Calculated properties

Compound & Space group & Method & Wavenumber of the lowest-lying optical phonon at the Brillouin zone centre (negative if imaginary) [cm-1] \\
\hline
Li2CrOBr5 & No. 8 & r2SCAN & 19.44 \\
Sc2PbHfO6 & No. 146 & SevenNet-0 (machine-learned potential) & 74.74 \\